compound  symmetry  functional  result  lab value
AgCu₂PS₄  Pmn2₁  DFT-HSE06  calculated minimum direct band gap 2.63 eV  -
zircon-type cerium(IV) orthosilicate  -  r2SCAN0  calculated minimum direct band gap 4.49 eV; theoretical density 5.19 g/cm^3; energy relative to competing phases 10 meV atom⁻¹  -
BeAl2O4  Pnma  DFT-HSE06  calculated minimum direct band gap 8.34 eV  band gap 9.0 eV (chrysoberyl, single crystal)
Na₂AuAs  Cmcm  DFT-HSE06  calculated minimum direct band gap 0.81 eV  -
AgGe₂Te₃  P1̄  DFT-HSE06  calculated minimum direct band gap 1.10 eV  -
Al₂HfO₅  Cmcm  DFT-HSE06  calculated minimum direct band gap 6.82 eV  -
double perovskite Sr₂InNbO₆  P2₁/c  DFT-HSE06  calculated minimum direct band gap 5.44 eV  -
Ca3Al2Si3O12  Ia-3d  r2SCANh  calculated minimum direct band gap 6.85 eV; theoretical density 3.62 g/cm^3; energy relative to competing phases -27 meV atom⁻¹  density 3.595 g/cm³ (garnet (grossular))
hexagonal bismuth orthophosphate  P3₁21  DFT-HSE06  calculated minimum direct band gap 5.89 eV; calculated E_g (with SOC) 4.92 eV  BiPO4 (phase not stated): optical gap 4.2 eV (Tauc-type extrapolation, hydrothermal powder, UV-Vis diffuse reflectance)
Li₅NbO₅  C2/m  DFT-HSE06  calculated minimum direct band gap 5.15 eV  -
InSbF₆  R3̄  DFT-HSE06  calculated minimum direct band gap 4.20 eV  -
Lu₂GeO₅  C2/c  DFT-HSE06  calculated minimum direct band gap 5.55 eV; calculated E_g (with SOC) 5.53 eV  -
Ag₃Mo₃O₉(AsO₄)  R3̄m  DFT-HSE06  calculated minimum direct band gap 3.77 eV; theoretical density 4.16 g/cm^3; energy relative to competing phases 31 meV atom⁻¹  -
Te2O5  P21  DFT-HSE06  calculated minimum direct band gap 3.37 eV  -
MgCdZn2Te4  I-4  DFT-HSE06  calculated minimum direct band gap 2.22 eV; calculated E_g (with SOC) 1.92 eV; theoretical density 5.10 g/cm^3; energy relative to competing phases 9 meV atom⁻¹  -
Tl₄MgCl₆  Im3̄m  DFT-HSE06  calculated minimum direct band gap 3.71 eV; calculated E_g (with SOC) 3.48 eV  -
Ca₂ZrO₄  Pbam  DFT-HSE06  calculated minimum direct band gap 5.47 eV; calculated E_g (with SOC) 5.46 eV  -
LaCu₃Se₃  P3̄1m  DFT-HSE06  calculated minimum direct band gap 2.13 eV; calculated E_g (with SOC) 1.90 eV; theoretical density 6.24 g/cm^3; energy relative to competing phases -8 meV atom⁻¹  -
Ta₂As₄O₁₁  P1̄  DFT-r2SCAN  calculated minimum direct band gap 3.58 eV  -
CuZn₂AlS₄  I4̄  DFT-HSE06  calculated minimum direct band gap 3.10 eV  -
BaCaCoN₂  C2/m  DFT-HSE06  calculated minimum direct band gap 1.62 eV  -
orthorhombic zinc silicon nitride  Pna2₁  DFT-HSE06  calculated minimum direct band gap 5.16 eV; theoretical density 4.90 g/cm^3; energy relative to competing phases -184 meV atom⁻¹  -
CsScTe2  R-3m  DFT-HSE06  calculated minimum direct band gap 2.22 eV; calculated E_g (with SOC) 1.29 eV; theoretical density 4.99 g/cm^3; energy relative to competing phases -13 meV atom⁻¹  -
Sn₂IF₃  C222₁  DFT-HSE06  calculated minimum direct band gap 3.56 eV; calculated E_g (with SOC) 3.27 eV; theoretical density 4.75 g/cm^3; energy relative to competing phases -2 meV atom⁻¹  -